Calculated properties

## HgGeTe (space group P3m1, no. 156)
rVV10 results
elastic stiffness c33: 22.91 GPa
elastic stiffness c44: 12.44 GPa
polycrystalline Poisson's ratio ν (Hill average): 0.304
polycrystalline longitudinal sound velocity: 2.204 km s⁻¹
transverse acoustic velocity vT in polycrystalline form: 1.171 km s⁻¹
Debye temperature from elastic constants: 125.0 K

## Ca2CuGa3Al4 (space group P-4m2, no. 115)
r²SCAN results
elastic stiffness c33: 153.7 GPa
elastic stiffness c44: 32.86 GPa
polycrystalline Poisson's ratio ν (Hill average): 0.264
polycrystalline longitudinal sound velocity: 5.501 km s⁻¹
transverse acoustic velocity vT in polycrystalline form: 3.114 km s⁻¹
Debye temperature from elastic constants: 385.1 K

## Sc4PtPd2Zn (space group R-3m, no. 166)
PBEsol results
elastic stiffness c33: 182.7 GPa
elastic stiffness c44: 28.26 GPa
polycrystalline Poisson's ratio ν (Hill average): 0.367
polycrystalline longitudinal sound velocity: 4.600 km s⁻¹
transverse acoustic velocity vT in polycrystalline form: 2.107 km s⁻¹
Debye temperature from elastic constants: 272.1 K

## Ca2Ir4ZnGe3 (space group P-4m2)
r²SCAN results
elastic stiffness c33: 209.8 GPa
elastic stiffness c44: 41.71 GPa
polycrystalline Poisson's ratio ν (Hill average): 0.358
polycrystalline longitudinal sound velocity: 4.464 km s⁻¹
transverse acoustic velocity vT in polycrystalline form: 2.102 km s⁻¹
Debye temperature from elastic constants: 269.6 K

## Ru4AuGa5 (space group P4/mmm, no. 123)
PBEsol results
elastic stiffness c33: 291.0 GPa
elastic stiffness c44: 54.65 GPa
polycrystalline Poisson's ratio ν (Hill average): 0.349
polycrystalline longitudinal sound velocity: 5.048 km s⁻¹
transverse acoustic velocity vT in polycrystalline form: 2.433 km s⁻¹
Debye temperature from elastic constants: 338.6 K

## LuSc2ZnN (space group P4/mmm, no. 123)
HSE06 results
elastic stiffness c33: 230.1 GPa
elastic stiffness c44: 85.93 GPa
polycrystalline Poisson's ratio ν (Hill average): 0.182
polycrystalline longitudinal sound velocity: 5.906 km s⁻¹
transverse acoustic velocity vT in polycrystalline form: 3.682 km s⁻¹
Debye temperature from elastic constants: 460.9 K

## Ti3Co4Ag (space group R-3m, no. 166), at the lattice parameters of Ti3Co4Cu
PBEsol results
elastic stiffness c33: 358.6 GPa
elastic stiffness c44: 49.48 GPa
polycrystalline Poisson's ratio ν (Hill average): 0.394
polycrystalline longitudinal sound velocity: 6.163 km s⁻¹
transverse acoustic velocity vT in polycrystalline form: 2.575 km s⁻¹
Debye temperature from elastic constants: 379.0 K

## RbPbBi (space group P63mc)
N12 results
elastic stiffness c33: 21.52 GPa
elastic stiffness c44: 9.56 GPa
polycrystalline Poisson's ratio ν (Hill average): 0.272
polycrystalline longitudinal sound velocity: 2.052 km s⁻¹
transverse acoustic velocity vT in polycrystalline form: 1.148 km s⁻¹
Debye temperature from elastic constants: 108.3 K

## WSTe (space group P63mc, no. 186)
r2SCAN+D3(BJ) results
elastic stiffness c33: 61.98 GPa
elastic stiffness c44: 21.24 GPa
polycrystalline Poisson's ratio ν (Hill average): 0.195

## Sc8AsP3S4 (space group R-3m, no. 166)
PBEsol results
elastic stiffness c33: 167.3 GPa
elastic stiffness c44: 87.84 GPa
polycrystalline Poisson's ratio ν (Hill average): 0.227
polycrystalline longitudinal sound velocity: 7.138 km s⁻¹
transverse acoustic velocity vT in polycrystalline form: 4.240 km s⁻¹
Debye temperature from elastic constants: 535.0 K

## ZrTaAl (space group P63/mmc)
PBEsol results
elastic stiffness c33: 340.1 GPa
elastic stiffness c44: 60.03 GPa
polycrystalline Poisson's ratio ν (Hill average): 0.283
polycrystalline longitudinal sound velocity: 5.190 km s⁻¹
transverse acoustic velocity vT in polycrystalline form: 2.854 km s⁻¹
Debye temperature from elastic constants: 360.1 K

## Lu6MoO12 (space group R-3), on the lattice of Sc6MoO12
r²SCAN results
elastic stiffness c33: 415.1 GPa
elastic stiffness c44: 93.83 GPa
polycrystalline Poisson's ratio ν (Hill average): 0.346
polycrystalline longitudinal sound velocity: 6.124 km s⁻¹
transverse acoustic velocity vT in polycrystalline form: 2.973 km s⁻¹
Debye temperature from elastic constants: 443.3 K